InGaZnO4 in a low-density amorphous state at 5.53 g/cm³, O atom (bonded to 1 In, 1 Ga and 1 Zn; to 1 In, 1 Ga and 2 Zn without the defect; 2.85 Å from the defect) at an O vacancy holding one H (charge -1; as H on metal; the missing O was bonded to 1 In and 2 Zn; nearest metals Zn at 1.2 Å, In at 1.9 Å, Zn at 2.1 Å, Ga at 3.1 Å and Zn at 3.7 Å) / HSE06 on r2SCAN geometries (remark: such values missed their lab check; a learned potential made the glass; metals trap two of the electrons, and in HSE06 such forms are almost never as stable as charge +1; includes a lasting rearrangement of the glass) / C_Q (e²qQ/h) of ¹⁷O: 4.04 MHz